First-principles data

Ag2MgGeS4 (Pmn21, orthorhombic) / the RPA on the volume (on r²SCAN's orbitals) / RPA equilibrium volume: 22.16 Å³ per atom